Crystal & Symmetry & Case & experiment & Theory & Remark & Result \\
\hline
ScGe (001) & Pnma & thickness t = 8.1 Å & - & HSE06 hybrid DFT & - & electronic density of states near the Fermi level (within about 0.2 eV) 0.627 states/eV per atom \\
CoCr$_2$C (010) & Pnma & thickness t = 9.7 Å & - & DFT-LDA & - & electronic density of states near the Fermi level (within about 0.2 eV) 1.073 states/eV per atom; spin polarisation in the vicinity of the Fermi level 13.05 %; maximum site-projected spin moment 1.654 μB \\
NiPtO$_2$ (11$\bar{2}$0) & R$\bar{3}$m & thickness t = 8.5 Å & - & N12 & not the ground state & electronic density of states near the Fermi level (within about 0.2 eV) 0.636 states/eV per atom; spin polarisation in the vicinity of the Fermi level 36.70 %; maximum site-projected spin moment 0.886 μB \\
RhIr$_8$ & - & (100)-oriented film, parent-cubic {110} orientation, thickness of about 8 Å, with replacement of the outermost iridium by nickel & - & DFT (PBEsol) & - & electronic density of states near the Fermi level (within about 0.2 eV) 1.494 states/eV per atom; spin polarisation in the vicinity of the Fermi level -5.72 %; maximum site-projected spin moment 0.438 μB \\
NiPd & - & (11$\bar{2}$0)-oriented film, around 8 angstroms thick, outermost palladium swapped out for platinum & - & DFT (PBEsol) & - & electronic density of states near the Fermi level (within about 0.2 eV) 1.688 states/eV per atom; spin polarisation in the vicinity of the Fermi level -64.30 %; maximum site-projected spin moment 0.904 μB \\
Ag$_2$MgTeSe$_4$ (110) & Imma & thickness t = 11.1 Å & - & BLYP & - & electronic density of states near the Fermi level (within about 0.2 eV) 0.444 states/eV per atom \\
ZnAgAu$_2$ (110) & P4/mmm & thickness t = 8.3 Å & - & r2SCAN+SOC & doubtful & electronic density of states near the Fermi level (within about 0.2 eV) 0.288 states/eV per atom \\
GaCuPt$_2$Sr (100) & I$\bar{4}$m2 & thickness t = 4.2 Å & - & DFT (PBEsol) & - & electronic density of states near the Fermi level (within about 0.2 eV) 0.426 states/eV per atom \\
Ni$_4$PtCo$_2$ (010) & Imm2 & thickness t = 8.7 Å & - & r2SCAN-L & - & electronic density of states near the Fermi level (within about 0.2 eV) 1.181 states/eV per atom; spin polarisation in the vicinity of the Fermi level -71.14 %; maximum site-projected spin moment 1.988 μB \\
GaCuPdBa & R3m & - & - & TM & - & electronic density of states near the Fermi level (within about 0.2 eV) 0.649 states/eV per atom; average electron speed at the Fermi level 4.847 10⁵ m/s \\
ZrScTe (101) & P4/nmm & thickness t = 10.9 Å & - & r2SCAN meta-GGA & - & electronic density of states near the Fermi level (within about 0.2 eV) 1.063 states/eV per atom \\
PtRhW (110) & Imm2 & thickness t = 8.9 Å & - & r2SCAN meta-GGA & - & electronic density of states near the Fermi level (within about 0.2 eV) 0.850 states/eV per atom \\
TiPd2Zn3 & P4mm & - & - & DFT (PBEsol) & - & electronic density of states near the Fermi level (within about 0.2 eV) 0.544 states/eV per atom; spin polarisation in the vicinity of the Fermi level -5.66 %; modulus of rigidity (Hill average) 33.12 GPa; Young's modulus (Voigt–Reuss–Hill average) 92.21 GPa; stiffness matrix element C11 152.5 GPa; stiffness matrix element C12 147.7 GPa \\
La2YSc & R3m & (11-20) surface, 7.0 Å film & - & DFT (PBEsol) & - & electronic density of states near the Fermi level (within about 0.2 eV) 1.586 states/eV per atom \\
InPd$_2$Sb (001) & P2$_1$/c & thickness t = 9.2 Å & - & r2SCAN meta-GGA & - & electronic density of states near the Fermi level (within about 0.2 eV) 0.372 states/eV per atom \\
Ga$_2$AgPd$_2$Sc & P$\bar{3}$m1 & - & - & r2SCAN meta-GGA & - & electronic density of states near the Fermi level (within about 0.2 eV) 0.403 states/eV per atom \\
NiPd$_2$Pt$_2$Fe$_5$ (110) & P4mm & thickness t = 3.7 Å & - & r2SCAN meta-GGA & - & electronic density of states near the Fermi level (within about 0.2 eV) 0.769 states/eV per atom; spin polarisation in the vicinity of the Fermi level -63.78 %; maximum site-projected spin moment 3.417 μB \\
YNiGe2 & Cmcm & (001) surface, 6.2 Å film & - & DFT-LDA & - & electronic density of states near the Fermi level (within about 0.2 eV) 0.807 states/eV per atom \\
Ni$_3$Te$_2$Se$_4$ (010) & C2/m & thickness t = 7.3 Å & - & DFT (PBEsol) & - & electronic density of states near the Fermi level (within about 0.2 eV) 0.565 states/eV per atom \\
Be$_3$N$_2$ & - & (10$\bar{1}$0)-oriented film, around 7 angstroms thick, outermost beryllium swapped out for manganese & - & DFT (PBEsol) & - & electronic density of states near the Fermi level (within about 0.2 eV) 0.325 states/eV per atom; spin polarisation in the vicinity of the Fermi level -63.17 %; maximum site-projected spin moment 2.293 μB \\
AlZn$_2$Cu (100) & Pmmn & thickness t = 8.6 Å & - & r2SCAN+rVV10 & doubtful & electronic density of states near the Fermi level (within about 0.2 eV) 0.229 states/eV per atom \\
CuAgSc$_4$ (110) & P4/mmm & thickness t = 9.1 Å & - & r2SCAN+D3(BJ) & - & electronic density of states near the Fermi level (within about 0.2 eV) 1.052 states/eV per atom; spin polarisation in the vicinity of the Fermi level -4.38 %; maximum site-projected spin moment 0.334 μB \\
Au$_3$Ca$_2$Sr (110) & P4/mmm & thickness t = 12.9 Å & - & r2SCAN+SOC & - & electronic density of states near the Fermi level (within about 0.2 eV) 0.619 states/eV per atom \\
Mg5Cu4Zn & P4/mmm & (101) surface, 9.2 Å film & - & WC & - & electronic density of states near the Fermi level (within about 0.2 eV) 0.360 states/eV per atom \\
PtCr & P4/mmm & - & PtCr (CuAuI type, P4/mmm): ordered moment = 2.24 μB (for Cr, 300 K, atomically ordered) & DFT (PBEsol) & not the ground state & electronic density of states near the Fermi level (within about 0.2 eV) 1.063 states/eV per atom; average electron speed at the Fermi level 3.614 10⁵ m/s; spin polarisation in the vicinity of the Fermi level 30.38 %; maximum site-projected spin moment 0.721 μB \\
Pd8SbSe2 & C2/m & (110) surface, 7.7 Å film & - & DFT (PBEsol) & - & electronic density of states near the Fermi level (within about 0.2 eV) 0.555 states/eV per atom \\
Ag8In2Sn & C2/m & (001) surface, 12.7 Å film & - & r2SCAN meta-GGA & - & electronic density of states near the Fermi level (within about 0.2 eV) 0.332 states/eV per atom \\
Ta2Mo3S10 & Cm & sheet, 1 layer & - & rev-vdW-DF2 & - & electronic density of states near the Fermi level (within about 0.2 eV) 0.317 states/eV per atom \\
PdCu3 & I4/mmm & (100) surface, 3.7 Å film & - & BLYP & doubtful: the k-mesh, or the interpolation on it, may be too coarse & electronic density of states near the Fermi level (within about 0.2 eV) 0.458 states/eV per atom \\
GaZn$_2$Y$_3$ (11$\bar{2}$0) & P$\bar{3}$m1 & thickness t = 10.0 Å & - & vdW-DF & - & electronic density of states near the Fermi level (within about 0.2 eV) 1.009 states/eV per atom \\
YScTe & P4/nmm & (100) surface, 12.6 Å film & - & r2SCAN+SOC & - & electronic density of states near the Fermi level (within about 0.2 eV) 0.850 states/eV per atom \\
NbScB$_3$ (001) & Cmcm & thickness t = 10.9 Å & - & DFT (PBEsol) & - & electronic density of states near the Fermi level (within about 0.2 eV) 0.413 states/eV per atom \\